{"compound": "As2 Cr1 Fe1", "space_group": "#164", "system": "+1.5% biaxial strain in the (0001) plane", "method": "DFT-PBE", "volume [Å³ per atom]": 15.3}
{"compound": "β-In2Se3", "space_group": "R-3m", "system": "on the lattice of Sb2Se3", "method": "DFT (LDA)", "remark": "doubtful", "density of states within about 0.2 eV of the Fermi level [states/eV per atom]": 0.112}
{"compound": "C4 Ge1 Si5", "space_group": "#160", "system": "at 4 GPa", "method": "PET-OMat-S (machine-learned potential)", "volume [Å³ per atom]": 12.2}
{"compound": "Al1 In1 N2", "space_group": "#156", "method": "DFT-PBEsol", "remark": "doubtful: it includes the strain energy of another functional's geometry", "formation energy [eV per atom]": -0.62}
{"compound": "Al1 Ga1 O6 Sc2", "space_group": "#146", "method": "DFT-PBEsol", "remark": "without LO-TO splitting", "highest zone-center phonon frequency [cm⁻¹]": 665}
{"compound": "Cd3 Mg1 O8 Zn4", "space_group": "#156", "method": "MACE-MPA-0 (machine-learned potential)", "shear modulus (Hill average) [GPa]": 29.34, "Young's modulus (Hill average) [GPa]": 80.60, "elastic constant C11 [GPa]": 144.3, "elastic constant C12 [GPa]": 85.18, "elastic constant C13 [GPa]": 81.56, "elastic constant C33 [GPa]": 172.2}
{"compound": "Ba2TiSnO6", "space_group": "P4/mmm", "system": "+0.75% biaxial strain in the (001) plane", "method": "DFT (LDA)", "volume [Å³ per atom]": 13.2}
{"compound": "NbS2", "space_group": "P-3m1", "method": "rev-vdW-DF2", "volume [Å³ per atom]": 19.1}
{"compound": "Nb2 S7 Sr3", "space_group": "#12", "system": "at 1.5 GPa", "method": "DFT-PBE", "density of states within about 0.4 eV of the Fermi level [states/eV per atom]": 0.265}
{"compound": "O6 Pb1 Sr1 Ti2", "space_group": "#121", "method": "DFT-r2SCAN", "volume [Å³ per atom]": 12.1}
{"compound": "Ge1 Pd1 Ta1", "space_group": "#129", "method": "DFT-r2SCAN", "formation energy [eV per atom]": -0.20}
{"compound": "In1 N7 Sc6", "space_group": "#71", "system": "at 6 GPa", "method": "DFT (LDA)", "lattice constant a [Å]": 3.136, "lattice constant b [Å]": 4.424, "lattice constant c [Å]": 21.87, "density [g/cm³]": 5.282, "mean distance to the nearest neighbour [Å]": 2.188, "shortest distance from N to its first shell of neighbours [Å]": 2.160}
{"compound": "B2 N1 P1", "space_group": "#187", "method": "PBE+D3(BJ)", "volume [Å³ per atom]": 12.1}
{"compound": "In3 N6 Sc2 Y1", "space_group": "#8", "method": "PET-OMat-S (machine-learned potential)", "bulk modulus [GPa]": 161}
{"compound": "Ag1 H2 Li1 O2", "space_group": "#28", "method": "DFT-PBEsol", "longest distance from Li to its first shell of neighbours [Å]": 1.949}
{"compound": "Be3 Cd1 S1 Se3", "space_group": "#160", "method": "DFT-PBE", "hole mass (harmonic mean over directions) [m_e]": 0.460}
{"compound": "K4Na4SiGe3As8", "space_group": "C2", "system": "-1.2% biaxial strain in the (001) plane", "method": "DFT-PBE", "hole mass (harmonic mean over directions) [m_e]": 1.340, "energy relative to the unstrained cell [meV/atom]": 0.953, "mean in-plane stress, positive in tension [GPa]": -0.409}
{"compound": "GeSi2", "space_group": "P-3m1", "system": "+1.2% biaxial strain in the (0001) plane", "method": "Tersoff (force field)", "lowest optical phonon at the zone centre (negative if imaginary) [cm⁻¹]": 110.3}
{"compound": "Al1 As2 Sc1", "space_group": "#123", "method": "SevenNet-l3i5 (machine-learned potential)", "shear modulus (Hill average) [GPa]": 29.53, "Young's modulus (Hill average) [GPa]": 79.12, "elastic constant C11 [GPa]": 125.6, "elastic constant C12 [GPa]": 60.72, "elastic constant C13 [GPa]": 59.93, "elastic constant C33 [GPa]": 127.0}
{"compound": "WMoN2", "space_group": "Imm2", "system": "+2% uniaxial strain along [100]", "method": "DFT-r2SCAN", "lattice constant a [Å]": 2.920, "lattice constant b [Å]": 5.709, "lattice constant c [Å]": 4.941, "density [g/cm³]": 12.41, "mean distance to the nearest neighbour [Å]": 2.164, "shortest distance from Mo to its first shell of neighbours [Å]": 2.159}
{"compound": "Cd1 Hg1 Se2", "space_group": "#156", "system": "-1.2% uniaxial strain along [1-100]", "method": "optB88-vdW", "remark": "without LO-TO splitting", "highest zone-center phonon frequency [cm⁻¹]": 173}
{"compound": "Nb2SiC", "space_group": "P4/mmm", "system": "+2% biaxial strain in the (001) plane, other dimensions held", "method": "DFT-PBEsol", "density of states within about 0.2 eV of the Fermi level [states/eV per atom]": 0.555, "mean Fermi velocity [10⁵ m/s]": 5.436, "energy relative to the unstrained cell [meV/atom]": 17.98, "mean in-plane stress, positive in tension [GPa]": 9.856}
{"compound": "HfO2 (hafnium oxide)", "space_group": "#29", "system": "+0.8% uniaxial strain along [010]", "method": "DFT-PBEsol", "hole mass (harmonic mean over directions) [m_e]": 1.842, "energy relative to the unstrained cell [meV/atom]": 0.666, "uniaxial stress, positive in tension [GPa]": 2.661}
{"compound": "Hf1 Pt1 Se6 Ti1", "space_group": "#156", "method": "DFT (LDA)", "remark": "doubtful: it includes the strain energy of another functional's geometry", "formation energy [eV per atom]": -0.94}